According to r2SCAN meta-GGA, Fe substituting for Ga (site 1 of 6) in InGa6P3As4 (space group R3m) (1 in 18) has a substitutional energy of 1.61 eV. At the PET-OMat-S (machine-learned potential) level, a neutral As-on-Al antisite (next to 2 As and 2 P) in InAl3P2As2 (space group P-4m2) (32-atom cell, from the pure elements) shows a formation energy of 2.20 eV. According to HSE06 hybrid DFT, a neutral Cd-on-Al antisite (site 1 of 2) in CdAl2SnO6 (space group R3) (40-atom cell) has a calculated largest energy gap near the Fermi level of 3.163 eV, a calculated occupied-unoccupied gap of 0.000 eV, a net μ_spin per cell of 1 Bohr magnetons and a largest local spin magnetic moment μ_spin of 0.132 Bohr magnetons. According to SOGGA, vanadium incorporated on the silicon sublattice (site 2 of 2) in SiO2 (silicon dioxide) (space group Ibam, orthorhombic) (1 in 12) (remark: doubtful: it includes the strain energy of another functional's geometry) has a substitutional energy of 2.49 eV. At the HISS level, the (110) surface of CdSiSb2 (space group I-42d) (9.0 Å film) shows a VBM depth below vacuum of 5.23 eV. According to HSE06 hybrid DFT, Ti6PtSn2 (space group P-62m, hexagonal) has a DOS near EF (about ±0.4 eV) of 0.669 states/eV per atom. According to HLE17, germanium incorporated on the bismuth sublattice (Ge(Bi)) (site 2 of 2) in triclinic bismuth orthotantalate (1 in 4) has a net μ_spin per cell of 0.998 Bohr magnetons and a largest local spin magnetic moment μ_spin of 0.393 Bohr magnetons. At the GGA-PBEsol level, NiCu (space group P63/mmc) shows an atomic volume of 10.8 Å³ per atom. According to r2SCAN meta-GGA, a neutral missing oxygen atom (V(O)) (site 2 of 3) in Sr3OsO6 (space group P-1, triclinic) (30-atom cell) has a DOS near EF (about ±0.4 eV) of 0.241 states/eV per atom, a spin polarization near EF of 99.75 %, a net μ_spin per cell of 8 Bohr magnetons and a largest local spin magnetic moment μ_spin of 1.466 Bohr magnetons. According to GGA-PBEsol, a neutral C interstitial in Ca3Pd2Au (space group Cmmm) (24-atom cell) has a DOS near EF (about ±0.4 eV) of 0.427 states/eV per atom. At the PBEsol+SOC level, gallium incorporated on the aluminum sublattice (Ga(Al)) in NbMnIrAl (space group F-43m, cubic) (25% Ga) (remark: doubtful: the average over energy may be far from the value at the Fermi level itself, and can even change the other way) shows a DOS near EF (about ±0.4 eV) of 0.301 states/eV per atom. According to HSE12s, A15 trimolybdenum silicide has a DOS near EF (about ±0.4 eV) of 0.406 states/eV per atom. At the r2SCAN meta-GGA level, lead incorporated on the cadmium sublattice (Pb(Cd)) in zinc-blende cadmium(II) sulfide (space group F-43m, cubic) (1 in 16) shows a calculated largest energy gap near the Fermi level of 1.274 eV and a calculated occupied-unoccupied gap of 1.274 eV. In experiments on undoped CdS (sphalerite, F-43m), the band gap is 2.42 eV (298 K). At the PBEsol+DMFT level, a neutral interstitial hydrogen atom (H(i)) in Ti2Ta2CoAl7 (space group Imm2, orthorhombic) (24-atom cell) shows a maximum long-time d-shell magnetic moment in the paramagnetic phase of 0.417 Bohr magnetons and a highest instantaneous on-site magnetic moment of the d electrons of 1.631 Bohr magnetons. According to r2SCAN meta-GGA, Co3IrAl2Ga2 (space group Pmmm, orthorhombic) has an average distance from Ga to its 8 nearest neighbors of 2.506 angstrom. According to GGA-PBEsol, the (11-20) surface plane of PbHfO3 (lead hafnium oxide) (space group R-3, rhombohedral) (11.3 Å film) has a conduction band minimum below the vacuum level of 2.65 eV.